## Sn<sub>2</sub>ZnSrO<sub>6</sub> in P-31m
DFT-HSE06 results
volume: 14.7 Å³ per atom

## Co<sub>3</sub>PrO<sub>6</sub> in Cm
DFT-r2SCAN results
volume: 11.5 Å³ per atom

## Sc<sub>2</sub>NaRbO<sub>4</sub> in P2/m
r2SCAN+rVV10 results
volume: 13.4 Å³ per atom

## AlPBr<sub>4</sub>Cl<sub>4</sub> in P-43m
r2SCAN+D4 results
volume: 35.2 Å³ per atom